rev-vdW-DF2 on r2SCAN+rVV10 geometries run on h-BN monolayer (free-standing) with a four-atom hole from one N and its three neighbours, 6 rim atoms swapped for O, plus one S atom (remark: r2SCAN+rVV10 missed the one such barrier measured; a lower path may be missing; the atom probably desorbs more easily than it passes; partly strain, at r2SCAN+rVV10's lattice constant) finished: barrier to pass through the sheet from where it lands = 0.91 eV
LAK on r2SCAN geometries run on amorphous Ga-Zn oxide (Ga:Zn = 2:1), Ga atom (bonded to 4 O at 1.80 to 1.91 Å), defect-free, quenched sample 3 (remark: such values missed their lab check; a learned potential made the glass) finished: quadrupole coupling C_Q of ⁷¹Ga = -19.9 MHz
DFT-r2SCAN run on cubic Sc2O3 [Ia-3], vacancy of O next to a vacancy of Sc, charge -3, on the Sc site with 6 O at 2.12 Å, atom: Sc with 5 O at 2.07 to 2.23 Å, 2.0 Å from the defect (remark: the vacancy's electrons may be shared out unevenly) finished: Bader charge of Sc (ground state) = 1.56 e, change in the Bader charge of Sc (from the perfect crystal) = -0.51 e
DD-r2SCAN run on monoclinic hafnium oxide [P2₁/c, #14], W-vacancy pair (W(Hf)–Vac(Hf)), spin-polarized, total moment 0 μB at charge state 0 and 1 μB at charge state -1 (remark: one charge is never the lowest (negative U); the carrier changes its orbital on the way; one vibration describes it poorly; the host also self-traps holes; such barriers missed their lab check, and real ones can be far lower) finished: classical capture barrier from the configuration-coordinate curves (hole capture at charge -1) = 0.55 eV